Computed values

monoclinic Sn2TiMoSe8 [C2/m, #12]
functional: r²SCAN
volumetric mass density: 5.506 g/cm^3
⟨dNN⟩: 2.587 Å
lattice parameter a: 13.00 Å
lattice parameter b: 7.886 Å
c lattice constant: 7.067 Å
conventional-cell β: 122.5 deg

tetragonal ZnCdAu2 [I4/mmm, #139]
functional: r²SCAN
volumetric mass density: 13.66 g/cm^3
⟨dNN⟩: 2.828 Å
d_min(Au–any atom): 2.828 Å

W3TaS2Se4Te2 [P3m1]
functional: r²SCAN+D3(BJ)
volumetric mass density: 8.873 g/cm^3
⟨dNN⟩: 2.565 Å
lattice parameter a: 3.353 Å
c lattice constant: 26.29 Å
avg. NN distance at the Ta site (6 neighbors): 2.571 Å

monoclinic Ga2In3N2As3 [Cm, #8]
functional: r²SCAN
volumetric mass density: 6.007 g/cm^3
⟨dNN⟩: 2.225 Å
lattice parameter a: 13.03 Å
lattice parameter b: 3.841 Å
c lattice constant: 9.440 Å
conventional-cell β: 120.5 deg